Calculated properties

Calculations on a free-standing 2D crystal of Bi2Te3 with r²SCAN yield an electron affinity χ of 4.42 eV.
With r²SCAN, we obtain for the (110) surface of AlN [F-43m] (film thickness 6.2 Å) an electron affinity χ of 3.01 eV. In experiments on AlN (P63mc), the electron affinity is 1.9 eV.
With PBE, we obtain for the (11-20) surface of LiNbS3 [R3c] (film thickness 12.6 Å) an electron affinity χ of 5.16 eV.
With MS2, we obtain for a free-standing 2D crystal of ordered GeS0.25Se0.75 an electron affinity χ of 3.25 eV.
With PBE, we obtain for the (010) surface of GeSi2N4 [P21/m] (film thickness 7.4 Å) an electron affinity χ of 4.73 eV.
Calculations on the (11-20) surface of CdZnO2 [P3m1] (10.1 Å film) with PBEsol yield an electron affinity χ of 5.13 eV.
With r²SCAN, we obtain for the (11-20) surface of Ga3PAsSb [P3m1] (film thickness 8.1 Å) an electron affinity χ of 3.99 eV.
With PBE+D3(BJ), we obtain for the (110) surface of LiZnP [F-43m] (18.3 Å film) an electron affinity χ of 2.92 eV.
With PBEsol, we obtain for a free-standing 2D crystal of ordered InTe0.5Se0.5 (remark: doubtful) an electron affinity χ of 4.16 eV.
Calculations on a sheet of WSeS with PBE (remark: doubtful) yield an electron affinity χ of 3.36 eV.
With PBEsol, we obtain for the (010) surface of ordered Mg0.6Zn0.4O [Immm] (film thickness 8.5 Å) an electron affinity χ of 2.72 eV.
With revTPSS, we obtain for the (001) surface of γ-LiAlO2 (film thickness 6.3 Å) an electron affinity χ of 2.30 eV.
Calculations on a free-standing 2D crystal of PbI2 [P63mc] (2 ML) with RPBE+D3 yield an electron affinity χ of 3.33 eV.
Calculations on a sheet of PbPTe3 with HSE06@PBE yield an electron affinity χ of 3.80 eV.
With PBE, we obtain for the (11-20) surface of ordered Sn0.25Ge0.75 [P3m1] (H-passivated thin film, t = 6.3 Å) an electron affinity χ of 3.32 eV.
With r²SCAN, we obtain for the (11-20) surface of ordered Al2P0.5Sb0.5Bi [P3m1] (film thickness 6.5 Å) an electron affinity χ of 4.42 eV.